First-principles data

PBE run on alpha-germanium telluride (11-20) surface [R3m], 12.7 Å thick layer finished: EA = 4.10 eV [experiment: GeTe (R3m): electron affinity 4.2 eV (2e+20 carriers per cm³, from Al-Al2O3-GeTe junction, tunnelling)]
r2SCAN run on LiC [Immm], neutral H interstitial, under -1.2% of biaxial strain in the (001) plane, 32-atom cell finished: theoretical largest E_g near the Fermi energy = 2.290 eV, theoretical HOMO-LUMO energy gap ΔE_HL = 0.469 eV
GFN1-xTB (tight binding) run on ordered NbS1.5Se0.5 [P3m1] finished: DOS within ~0.4 eV of E_F = 0.977 states/eV per atom
PBE+D3(BJ) run on Mg2H2O3 [P-3m1], two-dimensional crystal, 2-layer finished: ionization potential (IP) = 3.79 eV
PBEsol run on ordered Cd0.5Zn0.5O (11-20) surface [R3m], 5.0 Å thick layer finished: surface energy = 0.83 J/m²
PBEsol run on SnPtS4 [P2/m], two-dimensional crystal, 2-layer finished: ionization potential (IP) = 6.16 eV
r2SCAN+D3(BJ) run on Au [Fm-3m], (111) surface, 21.2 Å film finished: DOS within ~0.2 eV of E_F = 0.281 states/eV per atom
HSE06@PBE run on Ga2AlPAs2 [Imm2], (010) surface, 18.0 Å film finished: EA = 3.94 eV
optB88-vdW run on AuZnGa [P31m] finished: DOS within ~0.4 eV of E_F = 0.287 states/eV per atom
LDA run on HfSn3Te8, two-dimensional crystal finished: E_vac − E_F = 5.53 eV
PBE run on cadmium metasilicate (CdSiO3) [C2/m], (100) surface, 20.2 Å thick layer finished: ionization potential (IP) = 6.95 eV
MACE-MPA-0+D3(BJ) (machine-learned potential) run on La2YLuO6 (11-20) surface [P3m1], 3.8 Å thick layer finished: surface energy = 1.26 J/m²